First-principles data

| Compound | Space group | Theory | Remark | ΔE_mix vs. P2/m PtTe₅ and P2/m NiTe₅ [meV atom⁻¹] |
|---|---|---|---|---|
| NiPtTe₁₀ | C2/m, #12 | N12 | doubtful: it includes the strain energy of another functional's geometry | 3.742 |